Calculations on O2Ti(B) with LDA yield a separation of the closest pair of atoms of 1.754 Å.

Calculations on an isolated sheet of tetragonal AsFe2I (P4mm) (1-layer) with LDA yield a total magnetic moment per atom of 1.21 μB per atom.

With LDA, we obtain for the (11-20) surface of rhombohedral Br2Cl3Li5 (R-3m) (film 5.4 angstroms in thickness) a calculated direct gap Eg,dir of 4.152 eV.

With r2SCAN, we obtain for the (10-10) surface of hexagonal NW (P6_3mc) (film 7.5 angstroms in thickness) an average DOS within approximately ±0.4 eV of the Fermi level of 0.517 states/eV per atom.